monoclinic TaMn2S4 [C2/m] by DFT-PBEsol => magnetization M 0.69 μ_B/atom
tetragonal CuMn4Hf5 [P4/mmm], +1.2% axial strain in the [110] direction by hybrid DFT (HSE06) => magnetization M 0.48 μ_B/atom
Ti2Co4InAl [P4/mmm] by DFT (r2SCAN) (remark: doubtful) => magnetization M 0.25 μ_B/atom
tetragonal CdFe2Si [P4/mmm] by DFT-PBEsol => magnetization M 0.54 μ_B/atom
tetragonal CoRhSr2N [P4/mmm] by hybrid DFT (HSE06) => magnetization M 0.38 μ_B/atom
ZnNiO2 [Pmmm] by DFT (r2SCAN) => magnetization M 0.00 μ_B/atom
rhombohedral CrRbSe2 [R-3m] by DD-PBE0 => magnetization M 0.75 μ_B/atom
trigonal Pt2Co9Fe [P3m1], biaxial ε∥ = +2%, (11-20) plane by DFT-PBEsol => magnetization M 1.53 μ_B/atom
Hf5TaVC3 [P3m1] by DFT-PBEsol => magnetization M 0.10 μ_B/atom
trigonal In4Co6BiAu [P3m1] by DFT-PBEsol => magnetization M 0.50 μ_B/atom
monoclinic Ga4PdCo2Ir [C2] by DFT-PBEsol => magnetization M 0.15 μ_B/atom
hexagonal Co4UB [P6/mmm] by DFT-PBEsol (remark: doubtful) => magnetization M 0.13 μ_B/atom
cubic SnAg2Mn [Fm-3m], lattice fixed to that of MnPd2Sn by DFT (LDA) => magnetization M 0.94 μ_B/atom
rhombohedral GdRbTe2 [R-3m] by DFT-PBEsol => magnetization M 1.75 μ_B/atom
GdY3Cu2O8 [Amm2], -2% uniaxial strain along [010] by DFT (r2SCAN) => magnetization M 0.50 μ_B/atom
rhombohedral Pt4Pd2Co [R3m] by SOGGA => magnetization M 0.41 μ_B/atom
TiCo [Pm-3m], +2% biaxial strain in the (110) plane by LDA (VWN) => magnetization M 0.00 μ_B/atom
Rh4Co6NiRu [P-1] by DFT (r2SCAN) => magnetization M 1.35 μ_B/atom
orthorhombic Rh2Pd3PtFe2 [Pmmm] by MS-B86bl => magnetization M 1.15 μ_B/atom
cubic TiCu [Pm-3m], lattice fixed to that of CuZr by WC (remark: doubtful) => magnetization M 0.47 μ_B/atom
UWB4 [Cmmm], +3% biaxial strain in the (001) plane, other dimensions held by DFT-PBEsol (remark: doubtful) => magnetization M 0.17 μ_B/atom
tetragonal Sn2Mn2Lu [I4/mmm], biaxial ε∥ = -4.5%, (100) plane by MS0 (remark: not the ground state) => magnetization M 0.00 μ_B/atom
rhombohedral CoNb [R-3m] by DFT (r2SCAN) => magnetization M 0.75 μ_B/atom
tetragonal manganese(II) sulfide [P42/mnm] by hybrid DFT (HSE06) (remark: not the ground state) => magnetization M 2.50 μ_B/atom